First-principles data

MS0 run on ordered Mg1.5Zn0.5Au (space group P4/mmm) finished: density of electronic states g(E) within roughly 0.4 eV on either side of the Fermi level = 0.278 states/eV per atom
r²SCAN run on BiCoY6Sb (space group P-6) finished: average volume per atom = 27.4 Å³ per atom
HSE06 run on (001) Sn2Lu surface (space group Cmcm), slab thickness = 6.4 Å finished: density of electronic states g(E) within roughly 0.2 eV on either side of the Fermi level = 0.612 states/eV per atom
PBEsol+DMFT run on gamma2-Al8Mn5 (space group R3m), Ir on the Mn site (Ir_Mn) (next to 3 Al and 9 Mn), 1 of 10 replaced finished: largest screened d-shell local moment in the paramagnetic phase = 2.376 μB, largest unscreened (instantaneous) d-shell local moment = 2.912 μB